Relaxed structures from a DFT study of interstitial H near the interface of amorphous SiO2 on β-Ga2O3(-201)

They can include metastable forms and reference structures, such as a clean host or a free molecule. Learned potentials proposed many of the starting structures, and made any amorphous part.

A periodic cell (Ga60HO156Si33, net moment 1 μB), relaxed in r2SCAN:
250
Lattice="10.5862 0 0 0.3246 10.5813 0 0 0 27.0751" pbc="T T T"
Ga 4.112 7.035 0.196
Ga 7.993 0.586 0.384
O 3.472 5.197 0.454
Ga 10.245 2.845 0.616
Ga 1.652 4.77 0.584
O 9.788 1.066 0.849
O 5.823 7.179 0.878
O 8.061 9.384 0.892
O 1.443 3.023 1.019
O 8.962 6.513 1.049
O 2.111 0.332 1.201
O 10.774 8.86 1.268
O 6.942 1.643 1.424
O 3.043 7.987 1.38
Ga 6.392 8.839 1.356
O 4.155 2.433 1.508
O 6.262 4.445 1.501
O 5.137 10.108 1.515
O 9.086 3.845 1.563
O 0.878 5.964 1.676
Ga 0.154 0.07 2.303
Ga 7.482 3.225 2.33
Ga 6.586 6.101 2.32
Ga 9.043 8.452 2.284
Ga 5.327 1.184 2.359
Ga 2.475 2.108 2.368
Ga 1.463 7.551 2.446
Ga 3.536 9.62 2.444
Ga 4.662 3.999 2.501
Ga 9.699 5.446 2.536
O 7.211 7.969 2.969
O 0.809 1.548 3.276
O 1.727 9.321 3.328
O 9.539 10.031 3.281
O 2.958 3.708 3.374
O 7.951 5.276 3.443
O 5.068 5.693 3.388
O 10.067 7.263 3.406
O 3.511 0.766 3.454
O 5.814 2.842 3.548
O 6.387 0.069 3.632
O 8.555 2.252 3.659
O 0.143 4.369 3.722
O 4.565 8.533 3.669
O 2.333 6.539 3.782
Ga 8.049 0.583 4.203
Ga 10.248 2.672 4.224
Ga 1.835 4.835 4.261
Ga 4.046 6.889 4.296
Ga 6.225 9.017 4.296
Ga 1.55 9.417 5.246
Ga 3.421 0.93 5.314
Ga 7.785 5.219 5.304
Ga 9.945 7.315 5.294
Ga 5.633 3.043 5.38
O 3.236 9.825 5.845
O 5.108 1.366 5.904
O 7.324 3.541 5.897
O 9.479 5.637 5.891
O 1.042 7.758 5.856
O 0.059 0.041 6.01
O 6.581 6.407 6.02
O 8.726 8.505 5.988
O 7.896 0.707 6.072
O 2.268 2.143 6.078
O 10.11 2.807 6.089
O 4.445 4.245 6.09
O 1.688 4.912 6.115
O 3.853 7.022 6.127
O 6.019 9.151 6.112
Ga 9.4 10.029 7.049
Ga 0.715 1.553 7.098
Ga 8.325 2.444 7.11
Ga 2.9 3.66 7.141
Ga 10.515 4.538 7.128
Ga 5.06 5.783 7.125
Ga 2.087 6.661 7.109
Ga 7.208 7.908 7.119
Ga 4.241 8.795 7.144
Ga 6.108 0.337 7.165
O 9.517 1.204 8.101
O 3.284 5.404 8.134
O 0.545 6.072 8.146
O 5.455 7.532 8.111
O 2.69 8.194 8.127
O 7.631 9.66 8.1
O 6.788 1.865 8.194
O 1.12 3.305 8.17
O 8.973 3.935 8.202
O 4.866 10.336 8.152
O 1.718 0.479 8.329
O 6.11 4.704 8.329
O 8.257 6.8 8.299
O 10.421 8.941 8.254
O 3.934 2.599 8.387
Ga 9.945 7.272 8.845
Ga 7.786 5.135 8.928
Ga 1.519 9.388 8.875
Ga 3.389 0.935 8.998
Ga 5.607 3.052 8.995
Ga 9.349 1.343 9.945
Ga 0.956 3.421 10.049
Ga 3.13 5.521 9.99
Ga 5.271 7.668 9.973
Ga 7.431 9.818 9.97
O 6.996 8.088 10.421
O 9.156 10.247 10.422
O 4.826 5.962 10.485
O 0.418 1.766 10.6
O 2.636 3.874 10.631
O 9.82 7.306 10.698
O 4.187 8.919 10.695
O 1.319 9.424 10.709
O 5.977 0.366 10.835
O 3.152 1.143 10.81
O 5.61 3.232 10.849
O 7.66 5.195 10.802
O 2.027 6.769 10.769
O 10.359 4.571 10.945
O 8.316 2.286 11.283
Ga 7.982 7.036 11.622
Ga 10.222 9.171 11.62
Ga 0.497 6.177 11.698
Ga 5.744 4.921 11.818
Ga 2.694 8.369 11.75
Ga 1.491 0.697 11.922
Ga 6.422 1.837 11.997
Ga 3.55 2.796 12.026
Ga 8.774 4.133 12.002
Ga 4.666 10.45 11.971
O 8.652 8.646 12.484
O 6.374 6.474 12.646
O 10.384 0.162 12.665
O 2.941 9.998 12.708
O 4.762 1.583 12.812
O 0.697 7.856 12.836
Ga 9.126 1.405 12.936
O 4.205 4.415 12.856
O 1.934 2.303 12.95
O 1.419 5.156 13.028
O 8.971 5.947 12.965
O 3.652 7.282 13.004
O 6.976 3.691 13.178
O 5.701 9.376 13.199
O 7.481 0.746 13.366
O 9.686 3.099 13.369
Ga 3.098 5.683 13.592
Ga 7.48 9.512 13.558
Ga 0.844 3.536 13.749
Ga 5.383 7.637 13.719
Si 8.407 6.575 14.436
Si 0.554 7.884 14.467
O 7.38 7.851 14.551
Si 6.978 3.87 14.831
O 0.864 9.385 14.943
O 1.665 6.87 15.069
O 9.776 7.224 15.06
O 7.783 5.256 15.18
O 4.814 7.242 15.401
O 7.648 2.554 15.524
O 5.484 3.958 15.495
O 0.73 4.192 15.463
O 9.227 0.375 15.617
O 3.134 5.15 15.644
Si 1.499 5.502 15.95
Si 0.464 10.44 16.088
O 1.104 1.157 16.295
Si 8.077 1.261 16.38
O 3.204 2.78 16.423
Si 4.16 4.077 16.39
Si 4.825 8.043 16.756
O 3.882 9.389 16.836
O 6.817 0.361 16.878
O 6.348 8.49 17.162
Si 2.075 2.015 17.296
O 0.952 5.949 17.379
O 0.496 9.551 17.428
O 8.871 1.707 17.709
O 4.464 4.559 17.914
O 4.204 7.141 17.974
Si 6.718 9.814 18
O 2.962 1.06 18.228
O 8.05 4.14 18.156
O 1.258 2.968 18.333
Si 3.78 10.123 18.29
Si 10.728 6.286 18.739
O 9.106 6.434 18.652
Si 8.4 2.727 18.847
Si 4.838 5.902 18.773
O 6.438 6.136 18.775
O 5.333 10.162 18.829
Si 0.978 9.211 18.932
O 7.97 9.565 19.013
Si 7.866 5.474 19.06
O 2.569 9.427 19.144
O 0.704 7.671 19.302
O 7.03 2.201 19.551
Si 0.564 3.466 19.723
O 0.479 5.077 19.738
O 9.66 2.845 19.848
O 10.546 10.122 19.824
Si 8.996 9.827 20.249
O 4.268 5.869 20.287
O 7.866 5 20.61
O 8.126 0.49 21.104
Si 6.941 1.567 21.05
O 1.323 3.096 21.079
O 5.515 0.857 21.317
O 9.083 8.582 21.287
O 3.33 10.299 21.689
Si 4.37 5.605 21.892
O 3.538 2.346 22.016
Si 7.284 4.377 21.992
Si 4.118 0.863 22.127
O 7.309 2.76 22.07
O 5.719 4.752 22.157
Si 2.327 3.36 22.307
O 3.014 4.823 22.337
O 0.892 8.806 22.477
Si 9.836 8.68 22.727
O 4.491 6.931 22.822
Si 2.157 9.806 22.763
O 8.267 4.937 23.138
O 1.161 0.616 23.207
O 9.37 7.351 23.532
O 9.3 10.018 23.488
O 4.423 0.66 23.708
O 1.536 3.087 23.724
O 3.033 9.239 23.997
Si 8.275 6.263 24.063
O 6.75 6.739 24.095
Si 5.248 7.283 24.239
Si 0.954 1.706 24.361
O 5.547 8.871 24.443
Si 4.383 9.951 24.591
O 9.966 1.607 24.747
Si 9.024 0.251 24.887
O 4.356 6.789 25.488
O 8.628 5.867 25.576
O 7.704 0.73 25.655
O 1.732 1.348 25.751
O 9.963 9.704 25.896
O 4.116 10.389 26.126
O 10.786 7.216 26.286
O 1.83 9.31 26.344
O 10.631 4.638 26.641
Si 2.287 0.111 26.657
Si 9.721 6.047 26.726
Si 0.374 8.759 26.693
H 3.982 4.598 26.957

A periodic cell (Ga60HO156Si33, charge -1), relaxed in r2SCAN:
250
Lattice="10.5862 0 0 0.3246 10.5813 0 0 0 27.0751" pbc="T T T"
Ga 3.198 3.569 0.065
Ga 4.177 6.745 0.323
Ga 8.085 0.655 0.393
Ga 10.431 3.074 0.625
O 9.852 1.213 0.826
O 5.893 7.211 0.888
O 8.091 9.459 0.935
O 1.642 3.017 0.973
O 3.731 5.097 0.985
O 2.039 0.261 1.184
O 8.762 6.45 1.15
O 3.124 7.964 1.349
Ga 6.413 8.883 1.319
O 10.722 8.894 1.262
O 6.987 1.676 1.438
O 4.135 2.496 1.42
O 6.439 4.46 1.512
O 5.158 10.162 1.515
O 0.735 5.972 1.59
O 9.31 3.754 1.889
Ga 0.196 0.12 2.216
Ga 6.835 6.14 2.221
Ga 5.352 1.245 2.34
Ga 1.558 7.407 2.278
Ga 9.073 8.516 2.338
Ga 7.572 3.241 2.352
Ga 4.709 4.213 2.413
Ga 3.527 9.608 2.375
Ga 2.461 2.2 2.48
Ga 9.822 5.494 2.584
O 7.239 8.06 2.992
O 0.803 1.591 3.291
O 1.75 9.309 3.279
O 9.588 10.117 3.283
O 3.521 0.824 3.409
O 5.267 5.768 3.427
O 5.767 2.876 3.477
O 3.095 3.672 3.515
O 8.038 5.319 3.511
O 10.01 7.324 3.479
O 6.385 0.135 3.664
O 2.407 6.541 3.748
O 4.555 8.601 3.676
O 8.489 2.298 3.797
O 0.207 4.457 3.893
Ga 8.065 0.593 4.209
Ga 10.217 2.757 4.154
Ga 4.123 6.91 4.24
Ga 1.933 4.849 4.254
Ga 6.221 9.067 4.26
Ga 1.566 9.404 5.158
Ga 3.439 0.951 5.273
Ga 5.621 3.078 5.298
Ga 7.793 5.24 5.314
Ga 9.954 7.316 5.314
O 3.229 9.86 5.826
O 5.112 1.408 5.894
O 7.287 3.575 5.926
O 1.06 7.77 5.861
O 0.088 0.017 6.007
O 9.463 5.672 5.989
O 8.751 8.517 6.034
O 7.904 0.704 6.087
O 2.293 2.149 6.083
O 10.115 2.812 6.079
O 4.473 4.266 6.103
O 1.737 4.939 6.132
O 6.613 6.428 6.07
O 3.887 7.048 6.096
O 6.039 9.174 6.09
Ga 0.727 1.552 7.046
Ga 9.427 10.037 7.043
Ga 6.122 0.361 7.136
Ga 8.338 2.461 7.075
Ga 2.924 3.679 7.122
Ga 10.544 4.542 7.108
Ga 5.08 5.807 7.111
Ga 2.115 6.677 7.083
Ga 7.223 7.934 7.125
Ga 4.253 8.815 7.095
O 9.529 1.209 8.085
O 3.317 5.434 8.134
O 5.464 7.568 8.108
O 2.715 8.213 8.114
O 7.626 9.679 8.108
O 4.872 10.36 8.125
O 6.807 1.876 8.199
O 1.136 3.317 8.159
O 8.989 3.93 8.214
O 0.579 6.079 8.161
O 1.714 0.504 8.33
O 8.259 6.833 8.346
O 10.428 8.959 8.279
O 3.941 2.627 8.394
O 6.114 4.737 8.354
Ga 9.968 7.274 8.833
Ga 7.806 5.144 8.91
Ga 1.539 9.401 8.853
Ga 3.394 0.955 8.968
Ga 5.624 3.071 8.973
Ga 9.354 1.358 9.914
Ga 0.964 3.437 10.023
Ga 3.142 5.542 9.974
Ga 5.277 7.692 9.956
Ga 7.431 9.84 9.96
O 6.989 8.119 10.448
O 9.151 10.276 10.436
O 4.826 5.996 10.499
O 0.411 1.792 10.596
O 2.636 3.9 10.626
O 9.835 7.32 10.696
O 4.194 8.936 10.696
O 1.331 9.441 10.698
O 5.979 0.383 10.836
O 3.156 1.158 10.79
O 5.608 3.249 10.839
O 7.669 5.207 10.795
O 2.044 6.787 10.772
O 10.373 4.587 10.937
O 8.319 2.305 11.261
Ga 7.994 7.045 11.607
Ga 10.232 9.181 11.604
Ga 0.512 6.191 11.689
Ga 2.704 8.383 11.749
Ga 5.748 4.937 11.806
Ga 1.498 0.707 11.895
Ga 6.422 1.86 11.991
Ga 3.555 2.812 12.003
Ga 8.785 4.147 11.981
Ga 4.672 10.464 11.96
O 8.672 8.65 12.488
O 10.396 0.171 12.656
O 6.386 6.476 12.654
O 2.946 10.016 12.701
O 4.761 1.599 12.803
O 0.707 7.86 12.836
Ga 9.132 1.414 12.894
O 1.94 2.314 12.929
O 4.208 4.428 12.851
O 1.425 5.17 13.027
O 8.973 5.95 12.956
O 3.655 7.301 13.02
O 6.968 3.686 13.174
O 5.703 9.388 13.201
O 7.491 0.757 13.346
O 9.687 3.107 13.349
Ga 7.486 9.523 13.537
Ga 3.104 5.694 13.593
Ga 0.848 3.541 13.726
Ga 5.394 7.645 13.724
Si 8.398 6.577 14.421
Si 0.547 7.879 14.465
O 7.381 7.861 14.543
Si 6.967 3.869 14.826
O 0.848 9.38 14.943
O 1.655 6.868 15.083
O 9.768 7.217 15.051
O 7.774 5.256 15.168
O 0.732 4.182 15.445
O 4.828 7.222 15.405
O 7.634 2.553 15.521
O 5.477 3.965 15.501
O 9.216 0.373 15.626
O 3.127 5.154 15.667
Si 1.486 5.492 15.955
Si 0.453 10.436 16.088
O 1.105 1.148 16.272
Si 8.064 1.262 16.383
O 3.208 2.782 16.43
Si 4.159 4.084 16.409
Si 4.832 8.018 16.765
O 3.879 9.359 16.834
O 6.806 0.355 16.876
O 6.353 8.475 17.166
Si 2.071 2.003 17.282
O 0.906 5.917 17.378
O 0.489 9.553 17.432
O 8.851 1.72 17.71
O 4.473 4.556 17.934
O 4.217 7.125 17.992
Si 6.714 9.804 18.001
O 2.954 1.039 18.206
O 8.003 4.134 18.219
O 1.235 2.945 18.308
Si 3.77 10.103 18.283
O 9.098 6.396 18.731
Si 4.827 5.892 18.824
Si 10.721 6.252 18.765
O 5.323 10.148 18.82
Si 8.377 2.71 18.875
O 6.427 6.131 18.874
Si 0.967 9.194 18.935
O 7.965 9.56 19.01
O 2.558 9.414 19.137
Si 7.849 5.451 19.157
O 0.709 7.648 19.29
O 7.017 2.156 19.572
Si 0.566 3.425 19.718
O 0.509 5.04 19.751
O 10.531 10.093 19.832
O 9.653 2.827 19.853
O 4.22 5.861 20.321
Si 8.981 9.795 20.264
O 7.866 4.963 20.7
O 1.352 2.994 21.033
O 8.108 0.453 21.123
Si 6.91 1.521 21.073
O 5.482 0.801 21.307
O 9.057 8.529 21.268
O 3.305 10.206 21.7
Si 4.31 5.553 21.933
O 3.508 2.239 22.107
O 7.257 2.71 22.099
Si 7.243 4.332 22.073
Si 4.103 0.757 22.156
O 5.67 4.706 22.161
Si 2.29 3.263 22.318
O 2.966 4.727 22.318
O 0.839 8.739 22.484
Si 9.78 8.59 22.733
Si 2.111 9.733 22.77
O 4.363 6.844 22.909
O 1.121 0.555 23.167
O 8.196 4.845 23.263
O 9.329 7.239 23.49
O 9.188 9.899 23.5
O 4.472 0.492 23.706
O 1.433 3.015 23.691
O 6.677 6.728 23.942
O 2.971 9.179 24.014
Si 8.191 6.236 24.116
Si 0.834 1.637 24.318
Si 5.17 7.144 24.328
O 9.836 1.548 24.598
O 5.429 8.725 24.643
Si 4.318 9.859 24.646
Si 8.935 0.196 24.866
O 4.377 6.538 25.581
O 7.647 0.691 25.677
O 1.547 1.244 25.733
H 3.429 3.412 25.652
O 8.4 6.054 25.677
O 9.946 9.723 25.896
O 4 10.414 26.129
O 10.593 7.17 26.327
O 1.759 9.19 26.337
Si 2.15 0.024 26.638
O 10.184 4.485 26.566
Si 0.276 8.691 26.695
Si 9.573 5.963 26.811

A periodic cell (Ga60HO156Si33, charge +1), relaxed in HSE06:
250
Lattice="10.5862 0 0 0.3246 10.5813 0 0 0 27.0751" pbc="T T T"
Ga 4.109 6.825 0.299
Ga 7.989 0.6 0.384
H 4.271 2.369 0.45
Ga 10.265 2.903 0.635
Ga 1.751 4.786 0.703
O 9.768 1.127 0.859
O 3.52 5.15 0.859
O 5.822 7.182 0.919
O 8.044 9.41 0.924
O 1.447 3.028 1.09
O 8.958 6.534 1.061
O 2.081 0.359 1.207
Ga 6.375 8.845 1.334
O 10.757 8.897 1.271
O 6.903 1.646 1.414
O 4.162 2.393 1.406
O 3.043 7.999 1.374
O 6.276 4.477 1.493
O 5.146 10.139 1.536
O 9.069 3.862 1.576
O 0.828 6.001 1.683
Ga 0.126 0.07 2.282
Ga 7.446 3.235 2.296
Ga 4.566 4.191 2.314
Ga 6.614 6.123 2.334
Ga 9.036 8.456 2.283
Ga 2.385 2.083 2.429
Ga 1.488 7.554 2.436
Ga 3.527 9.605 2.394
Ga 5.367 1.164 2.463
Ga 9.695 5.469 2.547
O 7.206 7.995 2.98
O 0.757 1.523 3.312
O 2.978 3.672 3.325
O 1.729 9.329 3.319
O 9.53 10.045 3.276
O 3.519 0.827 3.419
O 5.701 2.863 3.449
O 5.098 5.721 3.408
O 10.043 7.286 3.419
O 7.957 5.307 3.452
O 8.514 2.264 3.644
O 6.403 0.067 3.669
O 0.163 4.357 3.695
O 4.555 8.557 3.66
O 2.35 6.509 3.755
Ga 8.066 0.588 4.214
Ga 10.199 2.695 4.213
Ga 1.857 4.81 4.241
Ga 4.044 6.908 4.282
Ga 6.215 9.012 4.289
Ga 1.545 9.43 5.236
Ga 3.42 0.947 5.309
Ga 5.596 3.075 5.292
Ga 7.774 5.231 5.307
Ga 9.937 7.327 5.298
O 7.292 3.542 5.833
O 1.046 7.763 5.817
O 3.236 9.842 5.803
O 5.112 1.389 5.85
O 9.477 5.64 5.859
O 0.053 0.042 6.007
O 6.582 6.423 6.018
O 8.724 8.517 5.989
O 7.903 0.716 6.064
O 2.258 2.151 6.06
O 10.092 2.811 6.068
O 4.433 4.259 6.066
O 1.69 4.91 6.085
O 3.852 7.036 6.107
O 6.019 9.156 6.093
Ga 6.095 0.362 7.145
Ga 0.698 1.565 7.087
Ga 8.299 2.463 7.088
Ga 2.893 3.674 7.127
Ga 10.505 4.549 7.109
Ga 5.052 5.795 7.109
Ga 2.084 6.673 7.087
Ga 7.201 7.925 7.121
Ga 4.234 8.809 7.127
Ga 9.391 10.042 7.056
O 9.499 1.227 8.091
O 6.764 1.891 8.149
O 1.103 3.319 8.148
O 8.943 3.964 8.142
O 3.273 5.418 8.114
O 0.532 6.092 8.096
O 5.444 7.549 8.094
O 2.674 8.219 8.08
O 7.614 9.681 8.084
O 4.843 10.368 8.098
O 10.422 8.943 8.232
O 1.71 0.486 8.303
O 6.107 4.716 8.3
O 8.262 6.81 8.276
O 3.928 2.61 8.36
Ga 9.944 7.279 8.837
Ga 7.775 5.154 8.914
Ga 1.512 9.398 8.863
Ga 3.374 0.952 8.978
Ga 5.596 3.073 8.975
Ga 9.36 1.329 9.945
Ga 0.96 3.42 10.039
Ga 3.134 5.519 9.98
Ga 5.277 7.659 9.967
Ga 7.439 9.809 9.966
O 7.004 8.075 10.385
O 9.168 10.231 10.385
O 4.832 5.952 10.454
O 0.431 1.761 10.563
O 2.643 3.867 10.596
O 9.829 7.298 10.68
O 4.19 8.91 10.673
O 1.319 9.409 10.688
O 5.985 0.363 10.811
O 3.151 1.14 10.784
O 5.636 3.239 10.82
O 7.674 5.196 10.777
O 2.032 6.764 10.752
O 10.366 4.57 10.922
O 8.327 2.28 11.263
Ga 7.977 7.032 11.611
Ga 10.227 9.165 11.611
Ga 0.504 6.176 11.689
Ga 2.704 8.363 11.738
Ga 5.735 4.916 11.814
Ga 1.492 0.699 11.91
Ga 6.427 1.835 11.973
Ga 3.539 2.798 12.024
Ga 8.777 4.133 11.982
Ga 4.668 10.448 11.951
O 8.64 8.65 12.443
O 10.38 0.171 12.626
O 6.364 6.477 12.614
O 2.943 9.998 12.674
O 4.761 1.584 12.77
O 4.19 4.419 12.829
O 0.691 7.856 12.828
Ga 9.124 1.405 12.941
O 1.924 2.307 12.921
O 8.963 5.943 12.941
O 1.426 5.151 13.006
O 3.654 7.273 12.993
O 6.971 3.683 13.165
O 5.702 9.366 13.166
O 7.482 0.736 13.332
O 9.691 3.099 13.338
Ga 7.476 9.506 13.532
Ga 3.092 5.684 13.605
Ga 0.843 3.54 13.738
Ga 5.382 7.636 13.715
Si 8.405 6.566 14.415
O 7.382 7.844 14.512
Si 0.547 7.879 14.462
Si 6.974 3.862 14.823
O 0.846 9.377 14.947
O 9.768 7.215 15.035
O 1.655 6.854 15.052
O 7.783 5.247 15.152
O 0.744 4.189 15.443
O 4.821 7.252 15.398
O 7.64 2.544 15.51
O 5.486 3.971 15.491
O 9.25 0.405 15.618
O 3.138 5.156 15.643
Si 1.499 5.495 15.95
Si 0.476 10.444 16.097
O 1.141 1.142 16.29
Si 8.092 1.273 16.393
O 3.222 2.799 16.426
Si 4.173 4.096 16.406
Si 4.847 8.04 16.762
O 3.894 9.374 16.84
O 6.851 0.357 16.896
O 6.371 8.492 17.14
Si 2.109 2.004 17.292
O 0.939 5.937 17.37
O 0.497 9.565 17.438
O 8.89 1.738 17.706
O 4.484 4.582 17.923
O 4.247 7.146 17.993
Si 6.737 9.8 18.002
O 3.016 1.058 18.206
O 8.075 4.151 18.189
O 1.285 2.945 18.327
Si 3.797 10.114 18.288
O 9.138 6.422 18.715
Si 4.864 5.912 18.809
O 6.464 6.133 18.823
Si 10.758 6.272 18.756
O 5.349 10.134 18.825
Si 8.434 2.736 18.867
Si 0.983 9.211 18.938
O 7.974 9.534 19.023
Si 7.889 5.47 19.108
O 2.569 9.456 19.144
O 0.747 7.662 19.289
O 7.069 2.2 19.564
Si 0.613 3.448 19.721
O 0.545 5.06 19.738
O 10.533 10.088 19.84
O 9.705 2.842 19.854
O 4.293 5.892 20.326
Si 8.984 9.797 20.267
O 7.884 4.977 20.649
O 8.085 0.449 21.119
Si 6.931 1.559 21.052
O 1.403 3.054 21.053
O 5.472 0.901 21.277
O 9.079 8.56 21.314
O 3.301 10.292 21.738
Si 4.378 5.591 21.93
Si 7.283 4.352 22.018
O 7.308 2.736 22.088
Si 4.129 0.82 22.168
O 3.522 2.294 22.226
O 5.721 4.729 22.171
Si 2.321 3.344 22.339
O 3.02 4.798 22.342
O 0.864 8.802 22.548
Si 9.804 8.658 22.763
Si 2.139 9.793 22.815
O 4.501 6.873 22.925
O 8.243 4.921 23.177
O 1.158 0.598 23.289
O 9.254 9.998 23.514
O 9.308 7.347 23.577
O 4.573 0.487 23.689
O 1.439 3.111 23.714
O 3.029 9.216 24.033
Si 8.255 6.224 24.126
O 6.725 6.663 24.262
Si 0.887 1.736 24.37
Si 5.202 7.163 24.386
Si 4.38 9.895 24.644
O 9.899 1.612 24.738
O 5.471 8.741 24.715
Si 8.973 0.254 24.888
O 8.703 5.793 25.605
O 4.28 6.614 25.584
O 7.663 0.738 25.672
O 1.63 1.429 25.803
O 9.911 9.729 25.931
O 4.052 10.519 26.115
O 10.788 7.237 26.312
O 1.784 9.364 26.341
Si 2.217 0.167 26.645
O 10.704 4.638 26.724
Si 0.344 8.784 26.694
Si 9.767 6.039 26.765
